Calculated properties

Formula; Space group; Case; Method; Result
tantalum(IV) carbide; #225; suspended 0.42 nm diameter [110]-oriented nanowire, 4 atoms per unit cell, composition Ta2C2; r2SCAN; "broken-bond fraction of the ideal bulk-truncated structure (bulk bonds ≤ 2.68 Å) 50 %; proportion of under-coordinated atoms in the unrelaxed, as-cut geometry 100 %"
Mo3Al; #223; suspended 0.56 nm diameter [100]-oriented nanowire, 8 atoms per unit cell, composition Al2Mo6; r2SCAN; "broken-bond fraction of the ideal bulk-truncated structure (bulk bonds ≤ 3.32 Å) 48 %; proportion of under-coordinated atoms in the unrelaxed, as-cut geometry 100 %"
PtAl2; Fm-3m; free-standing 1.46 nm diameter [110] nanowire, 41 atoms per repeat, as Al27Pt14; r2SCAN; "broken-bond fraction of the ideal bulk-truncated structure (bulk bonds ≤ 3.07 Å) 17 %; proportion of under-coordinated atoms in the unrelaxed, as-cut geometry 59 %"